Computed values

LiNO3 (R-3c), +0.75% uniaxial strain along [11-20] by PBEsol -> static dielectric constant ε0 7.1
rock-salt LiCl by PBEsol -> static dielectric constant ε0 11.4; vs experimental value: static permittivity 11.9
hexagonal La₂O₃, +3% (0001) biaxial strain by r2SCAN -> static dielectric constant ε0 31.4; vs experimental value: unstrained La2O3 (P-3m1): static permittivity 30 (approximate value)
lithium scandium bismuth oxide (LiScBi₂O₇) (C2) by PBE (remark: doubtful) -> static dielectric constant ε0 20.9